## LiAl(OH)4 [P21]
r2SCAN+rVV10 results
D_calc: 2.46 g/cm3
energy above the convex hull of competing phases: 25 meV per atom
atomization energy per atom: 4.44 eV/atom